{"formula": "cubic AuBi2", "sg": "Pa-3, cubic", "xc": "r2SCAN", "room-temperature resistivity [μΩ-cm]": 29.7}
{"formula": "orthorhombic AgPS", "sg": "Pnma, orthorhombic", "xc": "G0W0@r2SCAN", "G0W0 onset of fast impact ionisation for electrons [eV]": 5.41, "calculated G0W0 quasiparticle gap used in the ionisation rate calculation [eV]": 0.99, "onset of fast hole impact ionization (II) in one-shot GW [eV]": 5.2, "G0W0 quasiparticle lifetime of electrons 15 eV above the conduction band minimum [fs]": 0.59}
{"formula": "triclinic SrLaTa2O3N3", "sg": "P1, triclinic", "xc": "HSE06", "calculated Eg^dir [eV]": 2.10, "calculated band-gap energy (incl. SOC) [eV]": 2.07, "mass per unit volume [g/cm3]": 8.56, "ΔE vs. competing phases [meV/atom]": 46}
{"formula": "quaternary Heusler MnCoNiSn", "xc": "r2SCAN, Reuss's bound at 300 K", "Reuss bulk modulus KR at room temperature (r2SCAN) [GPa]": 145.9}
{"formula": "Sr2BiTaO6", "sg": "C2/m", "xc": "r2SCAN", "G [GPa]": 53, "elastic modulus (E) [GPa]": 142}
{"formula": "monoclinic CaC2-III", "experiment": "CaC2 (α): formation enthalpy -62.8 kJ/mol (298 K)", "xc": "r2SCAN", "ΔEf [eV per atom]": -0.14}
{"formula": "Ti3MnCo4", "sg": "R-3m", "xc": "r2SCAN", "magnetic moment per atom [μB/atom]": 0.86}
{"formula": "ZrAsTe", "sg": "Immm", "xc": "r2SCAN+rVV10", "bulk elastic modulus [GPa]": 71}
{"formula": "BaGa2GeSe6", "sg": "P1", "xc": "r2SCANh", "electronic dielectric constant": 6.07, "lowest zone-center optical phonon frequency [cm^-1]": 45, "maximum phonon frequency ω_max at Γ (with NAC) [cm^-1]": 307}
{"formula": "tetragonal YRhGa3Ge", "sg": "I4mm, tetragonal", "xc": "r2SCAN", "magnetic moment per atom [μB/atom]": 0.00}
{"formula": "CaLaN4", "sg": "I41/amd", "xc": "r2SCAN", "mass per unit volume [g/cm3]": 4.74, "ΔE vs. competing phases [meV/atom]": 57, "atomization energy per atom [eV per atom]": 4.98, "density of states at the Fermi level [per eV per atom]": 0.49}
{"formula": "monoclinic AgHg2GaSe2S2", "sg": "Cm, monoclinic", "xc": "Boltzmann equation in r2SCAN+rVV10", "mean relative spectral width of the phonon modes at room temperature from Boltzmann transport theory at the r²SCAN level [%]": 9.43}
{"formula": "monoclinic CaCuV2O7", "sg": "P2/c, monoclinic", "xc": "r2SCAN+U with independent particles and r2SCAN+U's gap", "spread of the absorption onset energy E_onset between polarisations [eV]": 0.12, "electronic contribution to the relative permittivity at the independent-particle level": 4.55, "absorption coefficient at 589 nm [per μm]": 0.00, "maximum theoretical power conversion efficiency (PCE) of a solar absorber layer 50 nm thick [%]": 4.7}
{"formula": "monoclinic ZnNiGe2O6", "sg": "C2/c, monoclinic", "xc": "Meep, on r2SCAN+U with the gap of HSE06", "wire-grid polarizer extinction ratio at 365 nm [dB]": 0.0, "pass-axis transmittance of the wire grid at 365 nm [%]": 96}
{"formula": "NdGaO3", "sg": "Pnma", "experiment": "band gap 3.8 eV (single crystal)", "xc": "HSE06", "remark": "4f levels left out", "calculated band gap [eV]": 5.60}
{"formula": "tetragonal Hf3SiO8", "sg": "I-42m, tetragonal", "xc": "HSE06", "calculated Eg^dir [eV]": 6.57}
{"formula": "spinel MgIn2O4", "xc": "HSE06", "calculated band gap [eV]": 3.55}
{"formula": "tetragonal ErCoC", "sg": "P4_2/mmc, tetragonal", "xc": "r2SCAN", "bulk elastic modulus [GPa]": 143}
{"formula": "Al5Sb3Te3", "sg": "Cm", "xc": "r2SCAN", "static k value": 10.8}
{"formula": "monoclinic Ag2GeTeS2", "sg": "Cc, monoclinic", "xc": "r2SCAN", "cell volume per atom [A^3/atom]": 25.0}
{"formula": "Ag3Au2", "sg": "P-1", "case": "(122) surface", "xc": "r2SCAN", "surface energy [J m⁻²]": 0.91}
{"formula": "Zr4AlN2", "sg": "P63/mmc", "xc": "r2SCAN", "ΔEf [eV per atom]": -1.26}
{"formula": "AuCu3-type YbIn3", "xc": "r2SCAN", "ΔEf [eV per atom]": -0.48}
{"formula": "In2TeS2", "sg": "I41md", "xc": "HSE06 with spin-orbit coupling where it matters, averaged at 300 K, over all directions", "average effective mass of holes with the HSE06 hybrid functional [m_0]": 2.01}